Compound  Symmetry  System  Functional  Remark  Result  experiment
Cd5 Se6 Zn1  P31m  (10-10) facet, 6.4 Å thin film  LDA  -  electron affinity 4.4 eV  -
Ir2 Sc3 Sn1  P4/mmm  (101) facet, 9.0 Å thin film  vdW-DF3-opt2  -  density of states within about 0.2 eV of the Fermi level 0.612 states/eV per atom  -
C2 N2 Nb1 Ti3  R3m  Si atom occupying a C lattice site (Si_C) (next to 6 Ti), site fraction 1/8  r2SCAN  -  substitution energy 4.0 eV  -
As2 O6 Ra1  P-31m  -  HISS  -  mean electron effective mass 0.41 electron masses  -
Ba1 O3 Sc1  Pm-3m  Bi atom occupying a Sc lattice site (Bi_Sc), site fraction 1/8  TM  doubtful: it includes the strain energy of another functional's geometry  substitution energy 3.4 eV  -
Cd1 Hg4 Se4 Te1  I-4m2  (100) facet, 8.8 Å thin film  r2SCAN+D4  -  theoretical band gap 0.8 eV  -
In2GaAl3As6  P31m  Ge substituting for Al, 1 in 9  r2SCAN  doubtful  net spin moment of the cell 0.498 μB; largest spin moment on one atom 0.063 μB  -
Nb6 Pd1 V1  I4/mmm  (100) facet, 11.4 Å thin film  PBEsol  -  density of states within about 0.2 eV of the Fermi level 1.101 states/eV per atom  -
Cd1 O1  I4/mcm  -  r2SCAN+rVV10  doubtful: it includes the strain energy of another functional's geometry  formation energy -1.2 eV per atom  Cd1 O1 (fcc, Fm-3m): formation enthalpy = -1.338 eV/atom (298 K)
Mg1 O8 Sn2 Zn3  C2/m  -  HSEsol  -  theoretical widest gap near the Fermi level 2.978 eV; theoretical gap between filled and empty levels 2.978 eV  -
Cu1 Rh5 Y6  Cmmm  (010) facet, 14.3 Å thin film  r2SCAN  -  work function 3.4 eV  -
Cr2 Ge1 O6 Zn1  R3  Sn atom occupying a Ge lattice site (Sn_Ge), site fraction 1/4  r2SCAN  -  lattice constant a 5.036 Å; lattice constant c 13.60 Å; mean distance from the doped site to its 6 nearest neighbours 2.060 Å; change in volume per atom 1.870 %  -